When a film of P4/mcc TaTe₄ (100) on P2₁/m MoTe₂ (001) is calculated with r²SCAN+rVV10, the ideal work of separation (W_sep) is 0.36 J/m², the shortest nearest-neighbor distance across the interface is 3.50 angstrom and the Φ(film) − Φ(substrate) is 0.17 eV.
When the Os (0001)/FeSi-type CoSi (110) interface is calculated with r²SCAN+rVV10, the separation work is 4.25 J/m², the work of adhesion (capped at twice the metal surface energy) is 4.25 J/m², the Young–Dupré contact angle is 80 degrees and the interfacial separation is 1.73 angstrom.
We ran r²SCAN+rVV10 on a film of P6₃/mmc LaSeF (0001) on R3̄m Bi₂GeTe₄ (0001) and found that its ideal work of separation (W_sep) is 0.27 J/m², its shortest nearest-neighbor distance across the interface is 3.38 angstrom and its potential step due to the interface dipole is 0.24 eV.
We ran r²SCAN+rVV10 on a film of Ia3̄ Gd₂O₃ (110) on P2₁/c Sr₂B₂O₅ (001) and found that its ideal work of separation (W_sep) is 1.99 J/m², its shortest nearest-neighbor distance across the interface is 2.25 angstrom and its potential step due to the interface dipole is -0.15 eV.
We ran r²SCAN+rVV10 on a film of P6₃/mmc LiNbO₂ (0001) on P4₂/mnm MgF₂ (100) and found that its ideal work of separation (W_sep) is 0.36 J/m², its shortest nearest-neighbor distance across the interface is 1.93 angstrom and its potential step due to the interface dipole is -1.13 eV.
We ran r²SCAN+rVV10 on the Mo (110)/Si₃N₄ (0001) (α-silicon nitride type) interface (remark: this method failed its lab check) and found that its separation work is 2.78 J/m², its work of adhesion (capped at twice the metal surface energy) is 2.78 J/m² and its Young–Dupré contact angle is 100 degrees.
We ran r²SCAN+rVV10 on a film of Pm3̄m LaSn₃ (110) on F4̄3m SiGe (110) (remark: this method failed a lab check: work of separation) and found that its ideal work of separation (W_sep) is 1.60 J/m².
When the Ti (0001)/rock salt-type NaF (001) interface is calculated with r²SCAN+rVV10 (remark: this method failed a lab check: a work of adhesion's change between two substrates), the separation work is 0.71 J/m², the work of adhesion (capped at twice the metal surface energy) is 0.71 J/m² and the Young–Dupré contact angle is 135 degrees.
When a film of Fm3̄m CoSi₂ (110) on P2₁/c ZnAs₂ (100) is calculated with r²SCAN+rVV10 (remark: this method failed a lab check: work of separation), the ideal work of separation (W_sep) is 1.25 J/m².
When a film of I222 Ag₂BaSnSe₄ (010) on F4̄3m ZnSe (111)A is calculated with r²SCAN+rVV10, the ideal work of separation (W_sep) is 0.73 J/m², the shortest nearest-neighbor distance across the interface is 2.44 angstrom and the potential step due to the interface dipole is -0.20 eV.
When Sr(111) on GeO2(0001) (quartz structure) is calculated with r²SCAN+rVV10 (remark: this method failed its lab check), the separation work is 3.18 J/m², the work of adhesion (capped at twice the metal surface energy) is 0.86 J/m² and the Young–Dupré contact angle is 0 degrees.
We ran r²SCAN+rVV10 on Fm-3m Rh(110) on P-6m2 WC(10-10) and found that its ideal work of separation (W_sep) is 4.67 J/m², its shortest nearest-neighbor distance across the interface is 1.95 angstrom and its Φ(film) − Φ(substrate) is -0.80 eV.
We ran r²SCAN+rVV10 on a film of Ia3̄ La₂O₃ (110) on P4/nmm LaOF (100) and found that its ideal work of separation (W_sep) is 1.97 J/m², its shortest nearest-neighbor distance across the interface is 2.38 angstrom and its potential step due to the interface dipole is -0.39 eV.
We ran r²SCAN+rVV10 on P42/mnm TiO2(100) on Pnma MgB4(101) and found that its ideal work of separation (W_sep) is 1.69 J/m², its shortest nearest-neighbor distance across the interface is 1.48 angstrom and its potential step due to the interface dipole is 2.12 eV.
We ran r²SCAN+rVV10 on the Li (110)/Pb-ended tetragonal perovskite-type PbTiO₃ (100) interface (remark: this method failed its lab check) and found that its separation work is 0.99 J/m², its work of adhesion (capped at twice the metal surface energy) is 0.99 J/m² and its Young–Dupré contact angle is 37 degrees.
We ran r²SCAN+rVV10 on a film of P4₂/mnm TiO₂ (110) on P6₃mc AlN (101̄0) and found that its ideal work of separation (W_sep) is 2.07 J/m², its shortest nearest-neighbor distance across the interface is 1.75 angstrom and its potential step due to the interface dipole is 0.57 eV.
We ran r²SCAN+rVV10 on the Al (111)/TaN (101̄1) (ε-TaN type) interface (remark: this method failed its lab check) and found that its separation work is 2.63 J/m², its work of adhesion (capped at twice the metal surface energy) is 2.06 J/m² and its Young–Dupré contact angle is 0 degrees.
When a film of P6̄m2 ZrTe (112̄0) on Fm3̄m BaF₂ (111) is calculated with r²SCAN+rVV10 (remark: this method failed a lab check: work of separation), the ideal work of separation (W_sep) is 0.76 J/m².
We ran r²SCAN+rVV10 on the Ag (001)/caesium chloride-type RuSi (110) interface and found that its separation work is 2.36 J/m², its work of adhesion (capped at twice the metal surface energy) is 2.36 J/m², its Young–Dupré contact angle is 35 degrees and its interfacial separation is 2.28 angstrom.
When P21 HfZrO4(001) [ferroelectric hafnia (100)] on I41/a CaMoO4(001) is calculated with r²SCAN+rVV10, the ideal work of separation (W_sep) is 2.20 J/m², the shortest nearest-neighbor distance across the interface is 2.23 angstrom and the potential step due to the interface dipole is 0.77 eV.
We ran r²SCAN+rVV10 on a film of Pm3̄m BaZrO₃ (110) on Ia3̄ Mg₃P₂ (110) and found that its ideal work of separation (W_sep) is 1.91 J/m², its shortest nearest-neighbor distance across the interface is 1.92 angstrom and its potential step due to the interface dipole is -0.97 eV.
We ran r²SCAN+rVV10 on a film of Pnma Sb₂Se₃ (100) on Cmc2₁ Ca₃Ti₂O₇ (100) and found that its ideal work of separation (W_sep) is 0.33 J/m², its shortest nearest-neighbor distance across the interface is 2.93 angstrom and its potential step due to the interface dipole is 0.40 eV.
We ran r²SCAN+rVV10 on a film of I4/mmm NbGa₃ (001) on R3̄m KPrS₂ (101̄4) (remark: this method failed a lab check: work of separation) and found that its ideal work of separation (W_sep) is 0.77 J/m².
When the Cd (0001)/scheelite-type CaWO₄ (001) interface is calculated with r²SCAN+rVV10 (remark: this method failed a lab check: a work of adhesion's change between two substrates), the separation work is 0.37 J/m², the work of adhesion (capped at twice the metal surface energy) is 0.37 J/m² and the Young–Dupré contact angle is 101 degrees.
When the Cu (001)/ZrO2-ended cubic perovskite-type BaZrO₃ (001) interface is calculated with r²SCAN+rVV10 (remark: this method failed a lab check: a work of adhesion's change between two substrates), the separation work is 1.14 J/m², the work of adhesion (capped at twice the metal surface energy) is 1.14 J/m² and the Young–Dupré contact angle is 116 degrees.
When a film of Pm3̄m SrZrO₃ (110) on P4̄m2 InGaP₂ (100) [zincblende (110)] is calculated with r²SCAN+rVV10, the ideal work of separation (W_sep) is 1.42 J/m², the shortest nearest-neighbor distance across the interface is 1.89 angstrom and the potential step due to the interface dipole is -1.18 eV.
When the Re (0001)/ZrO2-ended cubic perovskite-type BaZrO₃ (001) interface is calculated with r²SCAN+rVV10 (remark: this method failed a lab check: a work of adhesion's change between two substrates), the separation work is 1.44 J/m², the work of adhesion (capped at twice the metal surface energy) is 1.44 J/m² and the Young–Dupré contact angle is 123 degrees.
When a film of P4/nmm CaHI (001) on F4̄3m GaSb (100) is calculated with r²SCAN+rVV10, the ideal work of separation (W_sep) is 0.19 J/m², the shortest nearest-neighbor distance across the interface is 3.63 angstrom and the potential step due to the interface dipole is -0.22 eV.
When a film of I4₁md TaP (101) on C2/m CuAl (101̄) is calculated with r²SCAN+rVV10, the ideal work of separation (W_sep) is 2.65 J/m², the shortest nearest-neighbor distance across the interface is 2.24 angstrom and the Φ(film) − Φ(substrate) is 0.24 eV.
We ran r²SCAN+rVV10 on a film of P4₂/mnm MnF₂ (100) on R3̄m RbLuSe₂ (101̄1) and found that its ideal work of separation (W_sep) is 0.62 J/m², its shortest nearest-neighbor distance across the interface is 2.15 angstrom and its potential step due to the interface dipole is 1.59 eV.
When I41/amd Zr9S2(110) on Fm-3m CaF2(110) is calculated with r²SCAN+rVV10 (remark: this method failed a lab check: work of separation), the ideal work of separation (W_sep) is 1.21 J/m².
We ran r²SCAN+rVV10 on a film of I4/mcm CoSn₂ (110) on P4/nmm SrTiN₂ (001) (remark: this method failed a lab check: work of separation) and found that its ideal work of separation (W_sep) is 1.00 J/m².